DFT results

compound; theory; remark; result; observed
I4̄2d CdSnAs₂(100) deposited on F4̄3m GaSb(100), lattice match 2; HSE06 hybrid DFT; not checked against measurements; "VBO (film − the substrate) -0.47 eV; CBO (film − the substrate) -0.93 eV"; -
Fd3̄m ZnGa₂O₄(100) deposited on P4̄2₁m BaTe₃(001); r2SCAN+rVV10 with HSE06 band edges; -; "VBO (film − the substrate) -3.50 eV; CBO (film − the substrate) -0.46 eV"; -
P4̄m2 HgCdTe₂(100) [zincblende (110)] deposited on R3m BaTiO₃(112̄0); r2SCAN+rVV10 with HSE06 band edges; -; "VBO (film − the substrate) 2.74 eV; CBO (film − the substrate) -0.50 eV"; -
Fd3̄m Ge(110) deposited on F4̄3m ZnSe(110); r2SCAN+rVV10 with dielectric-dependent hybrid r2SCAN band edges; -; VBO (film − the substrate) 1.74 eV; the interface of Ge with ZnSe: valence band offset = 1.52 eV (Ge's edge is the higher, (110) face, crystalline Ge on ZnSe(110), photoemission)
P4/nbm BaAl₂Te₄(100) deposited on R3̄m AgInO₂(011̄2); r2SCAN+rVV10 with HSE06 band edges; -; "VBO (film − the substrate) 1.12 eV; CBO (film − the substrate) 1.51 eV"; -
Pmc2₁ ScAlN₂(010) [wurtzite (10-10)] deposited on F4̄3m BP(100); r2SCAN+rVV10 with HSE06 band edges; -; "VBO (film − the substrate) -2.90 eV; CBO (film − the substrate) -0.64 eV"; -
F-43m SiC(100) on I-4 Cu2ZnGeTe4(001); r2SCAN+rVV10 with HSE06 band edges; -; "VBO (film − the substrate) -1.15 eV; CBO (film − the substrate) 0.68 eV"; -
Pnma Ba₃GeO(010) deposited on Imm2 SrSi₆N₈(010); r2SCAN+rVV10 with HSE06 band edges; -; "VBO (film − the substrate) 2.34 eV; CBO (film − the substrate) -1.52 eV"; -
F4̄3m ZnSe(110) deposited on Pnma CaTiO₃(001); r2SCAN+rVV10 with HSE06 band edges; -; "VBO (film − the substrate) 2.69 eV; CBO (film − the substrate) 1.10 eV"; -
Pnma TlAgTe(100) deposited on F4̄3m ZnS(100); r2SCAN+rVV10 with HSE06 band edges; -; "VBO (film − the substrate) 1.35 eV; CBO (film − the substrate) -1.18 eV"; -
P4₁2₁2 MgAs₄(100) deposited on F4̄3m AlSb(110); r2SCAN+rVV10 with HSE06 band edges; -; "VBO (film − the substrate) 0.13 eV; CBO (film − the substrate) -0.02 eV"; -
R3c Ag₃AsSe₃(112̄0) deposited on P4₂/mnm TiO₂(110); r2SCAN+rVV10 with HSE06 band edges; -; "VBO (film − the substrate) 2.77 eV; CBO (film − the substrate) 0.74 eV"; -
Pnnm PtO₂(110) deposited on C2/m In₂Si₂O₇(010); r2SCAN+rVV10 with HSE06 band edges; -; "VBO (film − the substrate) 1.12 eV; CBO (film − the substrate) -1.54 eV"; -
I-42d CuGaSe2(101) on I-42d ZnGeP2(101), fit 2; HSE06 hybrid DFT; this method missed its lab check; "VBO (film − the substrate) -0.19 eV; CBO (film − the substrate) -0.68 eV"; -
P-4m2 InGaSb2(001) [zincblende (100)] on I-42d AgInTe2(001), fit 4; r2SCAN+rVV10 with dielectric-dependent hybrid r2SCAN band edges; not checked against measurements; "VBO (film − the substrate) 0.33 eV; CBO (film − the substrate) -0.54 eV"; -
P3₁21 BiPO₄(0001) deposited on I4/mmm XeF₂(110); r2SCAN+rVV10 with HSE06 band edges; -; VBO (film − the substrate) 0.90 eV; -
I4̄2d CuAlS₂(103) deposited on I4̄2d CuGaS₂(103), lattice match 4; HSE06 hybrid DFT; not checked against measurements; "VBO (film − the substrate) -0.24 eV; CBO (film − the substrate) 0.70 eV"; -
Fm-3m TbN(100) on F-43m BP(110); r2SCAN+rVV10 with HSE06 band edges; 4f levels left out; "VBO (film − the substrate) 0.91 eV; CBO (film − the substrate) -0.31 eV"; -
I4̄ Hg₂GeSe₄(001) deposited on Ia3̄ Mg₃P₂(110); r2SCAN+rVV10 with HSE06 band edges; -; "VBO (film − the substrate) -0.06 eV; CBO (film − the substrate) -1.17 eV"; -
Fm3̄m RbBr(110) deposited on P4mm BaTiO₃(110); r2SCAN+rVV10 with HSE06 band edges; -; "VBO (film − the substrate) 0.25 eV; CBO (film − the substrate) 2.32 eV"; -
F-43m AlP(110) on P-4m2 InGaP2(100) [zincblende (110)], fit 3; r2SCAN+rVV10 with HSE06 band edges; this method missed its lab check; "VBO (film − the substrate) -0.88 eV; CBO (film − the substrate) -0.39 eV"; -
P-3m1 MgAl2C2(0001) on Fm-3m Li2Te(111); r2SCAN+rVV10 with HSE06 band edges; -; "VBO (film − the substrate) 0.36 eV; CBO (film − the substrate) -0.04 eV"; -
I4/mmm Rb₂CaH₄(001) deposited on R3̄m CuFeO₂(011̄2); r2SCAN+rVV10 with HSE06 band edges; -; "VBO (film − the substrate) -1.24 eV; CBO (film − the substrate) 1.47 eV"; -
I41/amd Mg2NF(001) on R-3m Ba3As2O8(0001); r2SCAN+rVV10 with HSE06 band edges; -; "VBO (film − the substrate) 2.58 eV; CBO (film − the substrate) -0.02 eV"; -